First-principles data

| compound | space group | system | theory | result |
|---|---|---|---|---|
| orthorhombic InMg5 | Amm2 | (100) slab, slab thickness = 6.5 Å | HSE03 | work function 3.31 eV |
| orthorhombic NbNiRh | Amm2 | - | r²SCAN+rVV10 | formation energy -0.36 eV per atom |
| CsCl-type IrYb | - | (110) slab, slab thickness = 11.6 Å | r²SCAN | surface energy 1.53 J/m² |
| rhombohedral Al3LaPt4 | R-3m | Sn at the Al position (8-fold site), site fraction 1/21 | GGA-PBEsol | substitution energy 2.19 eV |